Q: What does r2SCAN give for Zn₆Mg₂Cs₂As₃P₃ [Fmm2, No. 42] (ordered, space group Fmm2, 47% unlike pairs)?
A: The E_rel (reference: C2 ordering, 73% unlike pairs) is 3.358 meV atom⁻¹.

Task: estimate the HISS result for IrSnTe4 [P2/m] (P2/m order with 67% unlike pairs) (remark: doubtful: it includes the strain energy of another functional's geometry).
Answer: energy relative to the ordered C2/m structure -13.11 meV atom⁻¹